DFT results

compound  space group  theory  bulk modulus B [GPa]
Co5MoTi6  Immm  DFT-r2SCAN  160
Ga4MgY  Immm  DFT-r2SCAN  71
Sc3CoPd2  P4/mmm  DFT-r2SCAN  114
Ba5Mg  P4/mmm  DFT-r2SCAN  10
CrMg2O8V3  R-3  r2SCAN+U  180
In2(SO4)3·5H2O  P-1  r2SCAN+rVV10  33
B2CLu  Pbam  DFT-r2SCAN  195
AlLa2Pd4Zn3  P-4m2  DFT-r2SCAN  100
BaCoGa6  P4/mmm  DFT-r2SCAN  67
Co5IrSc6  Cmmm  DFT-r2SCAN  111
Ca3InNSb2  Immm  r2SCAN+rVV10  57
V4CSe5  C2/m  DFT-r2SCAN  35
Mg3Pt4Si2  C2/m  DFT-r2SCAN  111
B2Fe2Ho  I4/mmm  DFT-r2SCAN  148
Sr6S5  C2/m  r2SCAN+rVV10  45
Cu2HgS3SiTe  Cm  DFT-r2SCAN  69